Calculated properties

r2SCAN meta-GGA predicts that a Ni_Rh center in tetragonal Hf3FeRh2 (No. 123) (1 in 8) has an average DOS within approximately ±0.4 eV of the Fermi level of 0.671 states/eV per atom, a spin polarization ratio near the Fermi energy of 10.76 % and a maximum local spin moment of 1.666 Bohr magnetons. r2SCAN+SOC predicts that a Sn_Nb center in cubic ZrNbMoIr (No. 216) (25% Sn) has an average DOS within approximately ±0.4 eV of the Fermi level of 0.406 states/eV per atom. GGA-PBEsol predicts that a Si_Sn center in trigonal IrSn (No. 164) (1 in 18) has an average DOS within approximately ±0.4 eV of the Fermi level of 0.403 states/eV per atom. HSE06 hybrid DFT gives D022 NbPd3 an average DOS within approximately ±0.4 eV of the Fermi level of 0.350 states/eV per atom. GGA-PBEsol predicts that tetragonal HfZrSi2Se8 (No. 82) has an average DOS within approximately ±0.4 eV of the Fermi level of 0.186 states/eV per atom and an alloy formation enthalpy from the I41/a parent compounds ZrSiSe4 and HfSiSe4 of 0.173 meV/atom. r2SCAN meta-GGA gives a Ru_Co center (site 1 of 2) in tetragonal Sc5Co4Ni (No. 123) (1 in 16) an average DOS within approximately ±0.4 eV of the Fermi level of 0.450 states/eV per atom, a spin polarization ratio near the Fermi energy of 4.58 %, a total magnetization of the cell of 4.555 Bohr magnetons and a maximum local spin moment of 1.158 Bohr magnetons. r2SCAN meta-GGA predicts that Zn substituting for Cu (next to 8 Al and 2 Ru) in RuIrCu2Al8 (P422) (1 in 8) has an average DOS within approximately ±0.4 eV of the Fermi level of 0.406 states/eV per atom. r2SCAN meta-GGA predicts that Sb substituting for P in FePdP (P4/nmm) (1 in 8) (remark: doubtful: the cells may be in different spin or electronic states, so their differences needn't come from the stated change) has an average DOS within approximately ±0.4 eV of the Fermi level of 0.541 states/eV per atom. GGA-PBEsol gives Cu substituting for Ni (site 1 of 3) in Mg3Ni5O8 (R-3m) (1 in 10) (remark: not the ground state; doubtful: the moment doesn't fit the electron count, so bands are partly filled on this k-mesh) an average DOS within approximately ±0.4 eV of the Fermi level of 0.210 states/eV per atom, a spin polarization ratio near the Fermi energy of -14.35 %, a total magnetization of the cell of 16.34 Bohr magnetons and a maximum local spin moment of 1.564 Bohr magnetons. r2SCAN+D3(BJ)-ATM predicts that a Nb_Al^0 center in rhombohedral Ti3Nb2Al2C3 (No. 166) (40-atom cell) has an average DOS within approximately ±0.4 eV of the Fermi level of 0.411 states/eV per atom. HSE03 predicts that a neutral N interstitial in WAlN2 (P3m1) (32-atom cell) has an average DOS within approximately ±0.4 eV of the Fermi level of 0.142 states/eV per atom. r2SCAN+rVV10 predicts that a Cu_Ru center (next to 1 Hf and 7 Sc) in trigonal Sc2HfRu3 (No. 164) (1 in 18) has an average DOS within approximately ±0.4 eV of the Fermi level of 0.508 states/eV per atom. r2SCAN+D3(BJ) gives a v_O^0 center (next to 1 Ta and 2 V) in tetragonal VTaO4 (No. 119) (30-atom cell) an average DOS within approximately ±0.4 eV of the Fermi level of 0.209 states/eV per atom, a spin polarization ratio near the Fermi energy of 72.78 %, a total magnetization of the cell of 11.52 Bohr magnetons and a maximum local spin moment of 1.863 Bohr magnetons. r2SCAN meta-GGA gives In substituting for Pd (next to 3 Ga and 6 La) in LaPdGa (P-62m) (11.1% In) an average DOS within approximately ±0.4 eV of the Fermi level of 0.578 states/eV per atom. GGA-PBEsol gives a V_Ga^0 center in tetragonal ZrAuGa2 (No. 123) (32-atom cell) an average DOS within approximately ±0.4 eV of the Fermi level of 0.445 states/eV per atom. r2SCAN meta-GGA gives an Au_Pt center (site 1 of 3) in rhombohedral Yb3Pt4 (No. 148) (1 in 16) (remark: doubtful) an average DOS within approximately ±0.4 eV of the Fermi level of 6.556 states/eV per atom.